Sc3ZnO (space group P63/m, no. 176), F atom occupying an O lattice site, 1 out of 6 by DFT-HSE06 (remark: doubtful) → substitution energy E_sub 1.69 eV
RuAl2 (space group I4/mmm, no. 139), Re atom occupying an Al lattice site, 1 out of 18 by WC (remark: doubtful: it includes the strain energy of another functional's geometry) → substitution energy E_sub 2.07 eV
Al8C3N4 (space group R-3m), H substituting for C (4-fold site), 1 in 9 by PET-MAD-S 1.6 (machine-learned potential) → substitution energy E_sub 0.99 eV
SrCu2O2 (space group I41/amd, no. 141), Rh atom occupying a Cu lattice site, 1 out of 12 by r2SCAN+D3(BJ) (remark: doubtful) → substitution energy E_sub 1.51 eV
Ta2WMoSe8 (space group P3m1, no. 156), Nb atom occupying a Ta lattice site (site 2 of 2), 1 out of 6 by rVV10 → substitution energy E_sub -0.20 eV
Sn2STe (space group Pmc21), Se substituting for Te, 1 in 8 by DFT-HSE06 → substitution energy E_sub -0.40 eV
Sr4SiGe3 (space group Pmm2, no. 25), Pb atom occupying a Ge lattice site (site 3 of 3), 1 out of 12 by DFT-HSE06 → substitution energy E_sub 0.32 eV
Ba2LaRuO6 (space group P-1, no. 2), As atom occupying an O lattice site (site 3 of 3), 1 out of 18 by DFT-HSE06 (remark: not the ground state) → substitution energy E_sub 5.31 eV
GaAl5As4Sb2 (space group P2, no. 3), Mg atom occupying an Al lattice site (site 1 of 3), 1 out of 10 by DFT-HSE06 → substitution energy E_sub 0.85 eV
BeZn3O4 (space group Pmn21, no. 31), Cd atom occupying a Zn lattice site (site 2 of 2), 1 out of 12 by GAM (remark: doubtful: it includes the strain energy of another functional's geometry) → substitution energy E_sub 1.11 eV
BaAg2Bi2 (space group Cmme, no. 67), In atom occupying a Bi lattice site (5-fold site), 1 out of 12 by PET-OMat-S (machine-learned potential) → substitution energy E_sub 0.39 eV
MgFe6P4 (space group P-6m2), As substituting for P (6-fold site), 1 in 12 by DFT-r2SCAN → substitution energy E_sub 1.14 eV